rutile O2Ti, manganese incorporated on the titanium sublattice (MnTi), μ_tot(q = -1) = 4 μB, μ_tot(q = -2) = 5 μB by DD-r2SCAN (remark: depends on the cell's size) → transition level above valence band (-1/-2) 2.43 eV, transition level below conduction band (-1/-2) 1.04 eV
HfO4Zr (P-1, No. 2), cobalt incorporated on the zirconium sublattice (CoZr), chemically ordered alloy by DD-RSH-CAM (remark: less sure for a partly filled d or f shell; this method missed its lab check) → transition level above valence band (-1/-2) 2.76 eV, transition level below conduction band (-1/-2) 3.77 eV
alpha-Al2O3 (R-3c), Tc on Al's site, net spin 3 μB at charge +1 and 2 μB at charge 0 by HISS (remark: this method missed its lab check) → transition level above valence band (+1/0) 4.43 eV, transition level below conduction band (+1/0) 5.02 eV
CN4Si2 (Aea2, No. 41), bromine incorporated on the nitrogen sublattice (BrN), Wyckoff 8b site, 1-fold coordinated by C, mean neighbour distance 1.21 Å by DD-RSH-CAM → transition level above valence band (+2/0) 1.42 eV, transition level below conduction band (+2/0) 6.04 eV
wurtzite AlN (P63mc), Ca on Al's site next to S on N's site, in its lowest form at each charge by HSE06 (remark: not checked against measurements) → transition level above valence band (+1/0) 0.76 eV, pressure coefficient of the transition level's height above the valence band (+1/0) 2 meV/GPa, pressure coefficient of the transition level's depth below the conduction band (+1/0) 42 meV/GPa
4H-CSi, boron–sulfur defect pair (BC–SC), energetically preferred configuration in each charge state by r2SCAN (remark: not checked against measurements) → transition level above valence band (0/-1) 2.57 eV, pressure coefficient of the transition level's height above the valence band (0/-1) 6 meV/GPa, pressure coefficient of the transition level's depth below the conduction band (0/-1) -4 meV/GPa
monoclinic HfO2, tungsten incorporated on the hafnium sublattice (WHf) by HSE06 (remark: spin-orbit coupling matters here, and is left out; less sure for a partly filled d or f shell; the host's gap may be too narrow) → transition level above valence band (-1/-3) 5.40 eV, transition level below conduction band (-1/-3) 0.32 eV
cubic GaSb, bromine incorporated on the antimony sublattice (BrSb) by G0W0 from r2SCAN + r2SCAN+rVV10 relaxation energies (remark: an unsure finite-size correction; not converged with the cell's size; spin-orbit coupling matters here, and is left out; not checked against measurements) → transition level above valence band (+1/0) 0.94 eV
zinc blende AsB, tin incorporated on the boron sublattice (SnB), energetically preferred configuration in each charge state by DD-r2SCAN (remark: not checked against measurements) → transition level above valence band (+1/0) 1.84 eV, pressure coefficient of the transition level's height above the valence band (+1/0) -6 meV/GPa, pressure coefficient of the transition level's depth below the conduction band (+1/0) -1 meV/GPa
sinoite (N2OSi2), carbon–carbon defect pair (CN–CN), energetically preferred configuration in each charge state by r2SCAN (remark: one charge would lose its carrier to a band; not checked against measurements) → transition level above valence band (+2/0) -0.17 eV, pressure coefficient of the transition level's height above the valence band (+2/0) 21 meV/GPa, pressure coefficient of the transition level's depth below the conduction band (+2/0) 46 meV/GPa
α-quartz O2Si, magnesium–phosphorus defect pair (MgSi–PSi), energetically preferred configuration in each charge state by HSEsol (remark: its two charges lie on unlike sites or axes; not checked against measurements) → transition level above valence band (0/-1) 2.14 eV, pressure coefficient of the transition level's height above the valence band (0/-1) 16 meV/GPa, pressure coefficient of the transition level's depth below the conduction band (0/-1) 88 meV/GPa
added cobalt atom in amorphous silicon oxycarbide with 9% C and no H, most stable site in each amorphous cell, cell-averaged by PBEsol on r2SCAN geometries (remark: not checked against measurements; the glass is a bond-switching model; an electronic state is unsure; this method may prefer other sites) → transition level above valence band (+1/0) 2.01 eV, transition level above valence band (0/-1) 3.40 eV
cubic La2O3 (Ia-3, No. 206), palladium interstitial (Pd_i) by HSE06 (remark: a lower state may be missing; the guest may have taken a host atom's site; less sure for a partly filled d or f shell; r2SCAN misplaces the host's 4f levels; a charge may not be stable; the host's gap may be too narrow; this method missed its lab check) → transition level above valence band (-2/-3) 4.78 eV, transition level below conduction band (-2/-3) 0.16 eV
Al adsorbed on free-standing monolayer 1T-SnS2 by rev-vdW-DF2 (remark: a shallow level, mostly set by the cell's size; depends on the cell's size; the adatom has sunk in, nearly as a split interstitial; the same atoms are lower as another defect; such values missed their lab check) → transition level above valence band (+1/0) 1.08 eV, transition level below conduction band (+1/0) 0.41 eV, transition level relative to the vacuum level (+1/0) -5.87 eV
O3W (P2_1/c, No. 14), rhodium incorporated on the tungsten sublattice (RhW) by r2SCAN with HSE06 band edges (remark: less sure for a partly filled d or f shell; the host's gap is unsure) → transition level above valence band (+3/+1) 0.74 eV, transition level below conduction band (+3/+1) 2.37 eV, transition level above valence band (+1/0) 0.87 eV, transition level below conduction band (+1/0) 2.24 eV, transition level above valence band (0/-1) 1.30 eV, transition level below conduction band (0/-1) 1.81 eV
extra Y atom in amorphous fluorosilicate glass (SiOF) with 7% F, most stable site in each amorphous cell, cell-averaged by r2SCAN+rVV10 on r2SCAN geometries (remark: not checked against measurements; the glass is a bond-switching model) → transition level above valence band (+3/+1) 2.16 eV
O4SiZr (I4_1/amd, No. 141), lanthanum–hydrogen defect pair (La_Zr–H_i), energetically preferred configuration in each charge state by DD-r2SCAN (remark: not checked against measurements) → transition level above valence band (+2/0) 0.78 eV, pressure coefficient of the transition level's height above the valence band (+2/0) -3 meV/GPa, pressure coefficient of the transition level's depth below the conduction band (+2/0) 30 meV/GPa
zinc blende GaP (F-43m, No. 216), magnesium–vacancy defect pair (MgGa–VP), energetically preferred configuration in each charge state by DD-r2SCAN (remark: not checked against measurements) → transition level above valence band (-1/-2) 1.66 eV, pressure coefficient of the transition level's height above the valence band (-1/-2) -16 meV/GPa, pressure coefficient of the transition level's depth below the conduction band (-1/-2) -1 meV/GPa
anosovite-type N5Ta3, palladium incorporated on the tantalum sublattice (PdTa), Wyckoff 4c, CN = 6 (N), d_avg = 2.08 Å by r2SCAN with HSE06 band edges (remark: a lower state may be missing; less sure for a partly filled d or f shell; a charge may not be stable; an unsure finite-size correction) → transition level above valence band (-3/-5) 2.25 eV, transition level below conduction band (-3/-5) 0.02 eV
baddeleyite (O2Zr), platinum incorporated on the zirconium sublattice (PtZr), μ_tot(q = -3) = 1 μB, μ_tot(q = -4) = 0 μB, q = -4 in a metastable atomic configuration by r2SCAN (remark: one charge is never the lowest (negative U); it has rearranged away from the named sites; this method missed its lab check) → transition level above valence band (-3/-4) 3.78 eV, transition level below conduction band (-3/-4) 0.37 eV
isolated Ni atom dissolved interstitially in a-C:H (H atomic fraction 36%), most stable site in each amorphous cell, cell-averaged by DD-PBE0 on r2SCAN geometries (remark: not checked against measurements; the glass is a bond-switching model) → transition level above valence band (+1/0) 1.12 eV, transition level above valence band (0/-1) 3.41 eV
ferroelectric LiNbO3, boron incorporated on the niobium sublattice (BNb) by DD-RSH-CAM (remark: the carriers may be the host's own; a charge may not be stable) → transition level above valence band (+4/+3) 1.27 eV, transition level below conduction band (+4/+3) 4.92 eV
tetragonal O3PbTi (P4mm, No. 99), vanadium incorporated on the lead sublattice by HSE06 (remark: less sure for a partly filled d or f shell; the host's gap is unsure; this method missed its lab check) → transition level above valence band (+3/+1) 1.11 eV, transition level below conduction band (+3/+1) 2.01 eV, transition level above valence band (+1/0) 2.44 eV, transition level below conduction band (+1/0) 0.68 eV, transition level above valence band (0/-1) 2.90 eV, transition level below conduction band (0/-1) 0.21 eV
Ti on Mo's site in free-standing monolayer MoSSe (Janus 2H) by r2SCAN+rVV10 (remark: such values missed their lab check) → transition level above valence band (+1/0) -0.15 eV, transition level below conduction band (+1/0) 1.81 eV, transition level relative to the vacuum level (+1/0) -6.03 eV, transition level above valence band (0/-1) 0.70 eV, transition level below conduction band (0/-1) 0.97 eV, transition level relative to the vacuum level (0/-1) -5.18 eV